Simulation summary

r2SCAN+SOC gives the (010) La6PtSe5 surface (C2/m) (d_slab = 19.1 Å) a density of states within about 0.2 eV of the Fermi level of 0.629 states/eV per atom.